* In6NP5 [P3m1], neutral N-on-In antisite (site 1 of 6), 36-atom cell, from the pure elements: DFT (PBEsol) defect formation energy 3.70 eV
* TiMnTe8 [P422]: DFT (r2SCAN) magnetic moment 0.36 μB per atom
* Ba2OsHO6 [Cm], La substituting for Ba, 1 in 10: mBEEF (remark: not the ground state) total magnetic moment per cell 6 Bohr magnetons, highest spin magnetic moment among all atomic sites 0.879 Bohr magnetons
* Sr7Ca3 [C2/m]: PET-OMAD-S (machine-learned potential) Voigt–Reuss–Hill shear modulus 7.05 GPa, Young's modulus (Voigt–Reuss–Hill average) 17.96 GPa, VRH Poisson's ratio 0.274